Formula & Symmetry & Case & Method & Remark & Result \\
\hline
Sr$_2$MgB$_2$O$_6$ & C2/m, no. 12 & - & GGA-PBEsol & doubtful: it includes the strain energy of another functional's geometry & E$_f$ -2.9 eV atom⁻¹ \\
Ag2In3 & P-3m1 & (0001) surface, 17.5 Å film & MACE-MPA-0 (machine-learned potential) & - & specific surface energy 0.4 J/m² \\
ordered Ge$_{0.5}$Si$_{2.5}$N$_4$ & I$\bar{4}$, no. 82 & neutral Si vacancy defect (site 1 of 2), supercell size: 28 atoms & PBE+D3(BJ) & - & net spin magnetic moment per cell 4 Bohr magnetons; largest local spin magnetic moment μ$_{spin}$ 0.470 Bohr magnetons \\
WVSe2Te2 & P-6m2 & S substituting for Se, 1 in 8 & rVV10 & - & density of states within about 0.4 eV of the Fermi energy 0.328 states/eV per atom; spin polarisation in the vicinity of the Fermi level -25.70 %; net spin magnetic moment per cell 3.791 Bohr magnetons; largest local spin magnetic moment μ$_{spin}$ 0.857 Bohr magnetons \\
ordered Ga$_{0.5}$Al$_{0.5}$N(11$\bar{2}$0) surface & P3m1, no. 156 & slab thickness = 9.4 Å & PBE+D3(BJ) & - & electron affinity χ 3.5 eV \\
Hf$_2$VSe$_6$ & C2/m, no. 12 & - & PBE+D3(BJ) & - & unit cell dimension a 13.58 Å; b-axis length 3.595 Å; length of lattice vector c 8.656 Å; crystallographic density D$_x$ 7.236 g/cm3; mean nearest-neighbour distance 2.587 Å; cell angle beta (conventional cell) 106.7 degrees \\
ordered Mg$_{0.5}$Zn$_{0.5}$O(0 1 0) surface & Cmmm, no. 65 & slab thickness = 11.8 Å & PBE+D3 & - & workfunction 4.7 eV \\
Ni$_6$Cd$_2$HgPb$_3$ & P$\bar{6}$m2, no. 187 & - & GGA-PBEsol & - & density of states within about 0.4 eV of the Fermi energy 0.579 states/eV per atom \\
In2AlP2As & P3m1 & (11-20) surface, 8.3 Å film & HSE06@PBE & - & theoretical E$_g$ 2.0 eV \\
BiSb3Se2Te4 & Cm & (010) surface, 4.2 Å film & GGA-PBE & - & theoretical E$_g$ 1.6 eV \\
CuCrS$_2$ & R3m, no. 160 & neutral Cr on the Cu site, supercell size: 28 atoms & DFT-LDA & - & net spin magnetic moment per cell 24 Bohr magnetons; largest local spin magnetic moment μ$_{spin}$ 3.397 Bohr magnetons \\
CdPdO$_2$(1 1 0) surface & Pmna, no. 53 & slab thickness = 7.0 Å & GGA-PBE & - & mean nearest-neighbour distance 2.045 Å; slab thickness between the outermost nuclei 5.443 Å; minimum nearest-neighbour distance 1.989 Å \\
ordered BaZr$_{0.5}$Hf$_{0.5}$O$_3$ & P4/mmm, no. 123 & neutral O vacancy defect (next to 1 Hf and 1 Zr), supercell size: 30 atoms & GGA-PBE & - & average displacement of first-nearest-neighbor atoms away from the defect site 0.012 Å; maximum atomic displacement in the host lattice 0.031 Å \\
Ni$_3$In$_2$Bi$_2$(0 0 1) surface & C2/m, no. 12 & slab thickness = 10.5 Å & MACE-MPA-0 (machine-learned potential) & - & specific surface energy 0.5 J/m² \\
Sc2AlN3 & C2/m & O substituting for N (site 4 of 4), 8.33% O & GGA-PBE & - & unit cell dimension a 16.25 Å; b-axis length 3.131 Å; length of lattice vector c 5.392 Å; avg. dopant–NN distance (6 neighbors) 2.315 Å; relative change in mean atomic volume 1.243 % \\
GeSi7 & R3 & P substituting for Si (site 1 of 3), under -1.5% of biaxial strain in the (0001) plane ({111} on the underlying cubic axes), 1 in 28 & GGA-PBEsol & - & substitution energy -0.1 eV \\
In$_3$Al$_3$P$_2$Sb$_4$ & P3m1, no. 156 & N-on-P substitution (next to 4 In), 1 in every 6 substituted & PET-OMat-S (machine-learned potential) & - & substitution energy 1.6 eV \\
ScGe$_2$SbSe$_5$ & P3m1, no. 156 & Ga-on-Ge substitution (site 2 of 2), 12.5% Ga-doped & rev-vdW-DF2 & - & unit cell dimension a 3.950 Å; length of lattice vector c 16.03 Å; avg. dopant–NN distance (6 neighbors) 2.834 Å; relative change in mean atomic volume -0.273 % \\
LiZrNbCu & Pmm2, no. 25 & neutral Nb on the Li site (next to 2 Cu, 2 Li, 6 Nb and 1 Zr), supercell size: 32 atoms & GGA-PBE & - & density of states within about 0.4 eV of the Fermi energy 0.858 states/eV per atom \\
ordered MoS$_{0.75}$Te$_{1.25}$ & P3m1, no. 156 & - & rev-vdW-DF2 & - & unit cell dimension a 3.393 Å; length of lattice vector c 26.70 Å \\
ordered Ti$_{0.5}$Zr$_{0.5}$S$_{1.5}$Se$_{0.5}$ & P3m1, no. 156 & vanadium-on-Zr substitution, 1 in every 4 substituted & rev-vdW-DF2 & - & unit cell dimension a 3.499 Å; length of lattice vector c 11.65 Å; avg. dopant–NN distance (6 neighbors) 2.408 Å; relative change in mean atomic volume -3.543 % \\
PbMg2S3O12 & P63/m & - & SevenNet-l3i5 (machine-learned potential) & - & mean atomic volume 14 Å³ per atom \\
PtSSe & P2$_1$/m, no. 11 & neutral Pt vacancy defect, supercell size: 24 atoms & PBE+D3(BJ) & - & average displacement of first-nearest-neighbor atoms away from the defect site 0.053 Å; maximum atomic displacement in the host lattice 0.388 Å \\
ordered Sr$_{0.5}$Ca$_{0.5}$TiO$_3$ & Fm$\bar{3}$m, no. 225 & - & GGA-PBEsol & - & theoretical E$_g$ 1.9 eV \\